First-principles data

| Formula | Symmetry | Functional | Result |
|---|---|---|---|
| tetragonal La2Pd3InSi4 | No. 115 | r2SCAN meta-GGA | ħω_p (intraband, unscreened) 4.33 eV; unscreened plasma energy (minimum over polarisation directions) 2.37 eV; lowest bulk plasmon energy 14.47 eV; solar-weighted absorptance of an optically thick sample 46 %; daylight transmission at 10 nm thickness 26 %; hyperbolic window width 0.00 eV |
| orthorhombic Hf5Ru6Al | No. 71 | r2SCAN meta-GGA | ħω_p (intraband, unscreened) 3.83 eV; unscreened plasma energy (minimum over polarisation directions) 3.61 eV; lowest bulk plasmon energy 15.56 eV; solar-weighted absorptance of an optically thick sample 50 %; daylight transmission at 10 nm thickness 22 %; hyperbolic window width 0.00 eV |
| hexagonal Mg3Ga3Sn | No. 176 | r2SCAN meta-GGA | ħω_p (intraband, unscreened) 5.77 eV; unscreened plasma energy (minimum over polarisation directions) 5.31 eV; lowest bulk plasmon energy 13.17 eV; localised surface plasmon Q factor (−ε1/ε2) for 633 nm light 1.2; solar-weighted absorptance of an optically thick sample 17 %; daylight transmission at 10 nm thickness 10 % |
| hexagonal SrMg6Au4 | No. 187 | r2SCAN meta-GGA | ħω_p (intraband, unscreened) 4.87 eV; unscreened plasma energy (minimum over polarisation directions) 4.02 eV; lowest bulk plasmon energy 8.13 eV; localised surface plasmon Q factor (−ε1/ε2) for 633 nm light 1.1; solar-weighted absorptance of an optically thick sample 24 %; daylight transmission at 10 nm thickness 31 % |
| Sc2Rh4Ga3 | C2/m | r2SCAN meta-GGA | ħω_p (intraband, unscreened) 3.39 eV; unscreened plasma energy (minimum over polarisation directions) 3.26 eV; lowest bulk plasmon energy 14.56 eV; localised surface plasmon Q factor (−ε1/ε2) for 633 nm light 0.01; solar-weighted absorptance of an optically thick sample 46 %; daylight transmission at 10 nm thickness 27 % |
| orthorhombic Sr3Pd2Bi3 | No. 63 | r2SCAN+rVV10 | ħω_p (intraband, unscreened) 2.47 eV; unscreened plasma energy (minimum over polarisation directions) 2.09 eV; lowest bulk plasmon energy 11.92 eV; solar-weighted absorptance of an optically thick sample 57 %; daylight transmission at 10 nm thickness 38 %; hyperbolic window width 0.00 eV |
| Sr2Ru2O7 | Fd-3m | r2SCAN meta-GGA | ħω_p (intraband, unscreened) 1.31 eV; solar-weighted absorptance of an optically thick sample 67 %; daylight transmission at 10 nm thickness 47 %; average interband ε₂ between 800 and 2500 nm 4.7 |
| orthorhombic YAg2 | No. 74 | r2SCAN meta-GGA | ħω_p (intraband, unscreened) 4.32 eV; unscreened plasma energy (minimum over polarisation directions) 3.50 eV; lowest bulk plasmon energy 10.04 eV; localised surface plasmon Q factor (−ε1/ε2) for 633 nm light 1.3; solar-weighted absorptance of an optically thick sample 31 %; daylight transmission at 10 nm thickness 44 % |
| orthorhombic LaCuGa4 | No. 63 | r2SCAN meta-GGA | ħω_p (intraband, unscreened) 4.59 eV; unscreened plasma energy (minimum over polarisation directions) 4.13 eV; lowest bulk plasmon energy 13.77 eV; localised surface plasmon Q factor (−ε1/ε2) for 633 nm light 0.48; solar-weighted absorptance of an optically thick sample 29 %; daylight transmission at 10 nm thickness 18 % |
| tetragonal Pd15InBi4 | No. 123 | r2SCAN meta-GGA | ħω_p (intraband, unscreened) 3.21 eV; unscreened plasma energy (minimum over polarisation directions) 2.47 eV; localised surface plasmon Q factor (−ε1/ε2) for 633 nm light 0.25; solar-weighted absorptance of an optically thick sample 37 %; daylight transmission at 10 nm thickness 15 %; hyperbolic window width 0.00 eV |
| Cr2Ni9Al | P4/mmm | r2SCAN meta-GGA | ħω_p (intraband, unscreened) 3.08 eV; unscreened plasma energy (minimum over polarisation directions) 2.43 eV; lowest bulk plasmon energy 12.14 eV; localised surface plasmon Q factor (−ε1/ε2) for 633 nm light 0.37; solar-weighted absorptance of an optically thick sample 33 %; daylight transmission at 10 nm thickness 14 % |
| orthorhombic CaNiAl | No. 57 | r2SCAN meta-GGA | ħω_p (intraband, unscreened) 3.47 eV; unscreened plasma energy (minimum over polarisation directions) 2.21 eV; lowest bulk plasmon energy 12.64 eV; localised surface plasmon Q factor (−ε1/ε2) for 633 nm light 0.30; solar-weighted absorptance of an optically thick sample 41 %; daylight transmission at 10 nm thickness 30 % |
| TaWTe4 | Cm | r2SCAN+rVV10 | ħω_p (intraband, unscreened) 2.46 eV; unscreened plasma energy (minimum over polarisation directions) 1.36 eV; lowest bulk plasmon energy 19.12 eV; solar-weighted absorptance of an optically thick sample 60 %; daylight transmission at 10 nm thickness 42 %; hyperbolic window width 0.00 eV |
| hexagonal Ca3PtSn3Ge2 | No. 189 | r2SCAN meta-GGA | ħω_p (intraband, unscreened) 4.14 eV; unscreened plasma energy (minimum over polarisation directions) 3.24 eV; lowest bulk plasmon energy 13.24 eV; localised surface plasmon Q factor (−ε1/ε2) for 633 nm light 0.00; solar-weighted absorptance of an optically thick sample 43 %; daylight transmission at 10 nm thickness 22 % |
| tetragonal Ti5PtZn2 | No. 139 | r2SCAN meta-GGA | ħω_p (intraband, unscreened) 3.36 eV; unscreened plasma energy (minimum over polarisation directions) 1.31 eV; lowest bulk plasmon energy 14.06 eV; localised surface plasmon Q factor (−ε1/ε2) for 633 nm light 0.19; solar-weighted absorptance of an optically thick sample 40 %; daylight transmission at 10 nm thickness 28 % |
| orthorhombic Ni3PtGa2 | No. 65 | r2SCAN meta-GGA | ħω_p (intraband, unscreened) 4.08 eV; unscreened plasma energy (minimum over polarisation directions) 3.37 eV; lowest bulk plasmon energy 17.05 eV; localised surface plasmon Q factor (−ε1/ε2) for 633 nm light 0.34; solar-weighted absorptance of an optically thick sample 39 %; daylight transmission at 10 nm thickness 25 % |
| SrPtAuAl2 | P4/nmm | r2SCAN meta-GGA | ħω_p (intraband, unscreened) 4.82 eV; unscreened plasma energy (minimum over polarisation directions) 3.74 eV; lowest bulk plasmon energy 11.83 eV; localised surface plasmon Q factor (−ε1/ε2) for 633 nm light 1.1; solar-weighted absorptance of an optically thick sample 28 %; daylight transmission at 10 nm thickness 33 % |
| Y3Ir2Pd | Cmmm | r2SCAN meta-GGA | ħω_p (intraband, unscreened) 5.06 eV; unscreened plasma energy (minimum over polarisation directions) 3.93 eV; lowest bulk plasmon energy 10.98 eV; localised surface plasmon Q factor (−ε1/ε2) for 633 nm light 0.64; solar-weighted absorptance of an optically thick sample 39 %; daylight transmission at 10 nm thickness 42 % |
| orthorhombic Hf6MnZn5 | No. 71 | r2SCAN meta-GGA | ħω_p (intraband, unscreened) 2.36 eV; unscreened plasma energy (minimum over polarisation directions) 2.05 eV; lowest bulk plasmon energy 16.28 eV; solar-weighted absorptance of an optically thick sample 45 %; daylight transmission at 10 nm thickness 17 %; hyperbolic window width 0.00 eV |
| orthorhombic Nd2Co2Al | No. 71 | r2SCAN meta-GGA | ħω_p (intraband, unscreened) 3.36 eV; unscreened plasma energy (minimum over polarisation directions) 2.67 eV; lowest bulk plasmon energy 13.27 eV; localised surface plasmon Q factor (−ε1/ε2) for 633 nm light 0.18; solar-weighted absorptance of an optically thick sample 41 %; daylight transmission at 10 nm thickness 23 % |
| orthorhombic HfZnAl4 | No. 65 | r2SCAN meta-GGA | ħω_p (intraband, unscreened) 4.98 eV; unscreened plasma energy (minimum over polarisation directions) 4.24 eV; lowest bulk plasmon energy 16.24 eV; localised surface plasmon Q factor (−ε1/ε2) for 633 nm light 0.06; solar-weighted absorptance of an optically thick sample 34 %; daylight transmission at 10 nm thickness 9 % |
| cubic PdCuAu2 | No. 225 | r2SCAN meta-GGA | ħω_p (intraband, unscreened) 7.18 eV; localised surface plasmon Q factor (−ε1/ε2) for 633 nm light 0.66; solar-weighted absorptance of an optically thick sample 30 %; daylight transmission at 10 nm thickness 34 %; average interband ε₂ between 800 and 2500 nm 14 |
| ZnGa6Sn | P4/mmm | r2SCAN meta-GGA | ħω_p (intraband, unscreened) 10.71 eV; unscreened plasma energy (minimum over polarisation directions) 10.55 eV; lowest bulk plasmon energy 13.62 eV; localised surface plasmon Q factor (−ε1/ε2) for 633 nm light 2.8; solar-weighted absorptance of an optically thick sample 8 %; daylight transmission at 10 nm thickness 9 % |
| tetragonal Ru2HfIn | No. 123 | r2SCAN meta-GGA | ħω_p (intraband, unscreened) 4.65 eV; unscreened plasma energy (minimum over polarisation directions) 4.18 eV; lowest bulk plasmon energy 16.65 eV; solar-weighted absorptance of an optically thick sample 51 %; daylight transmission at 10 nm thickness 26 %; hyperbolic window width 0.00 eV |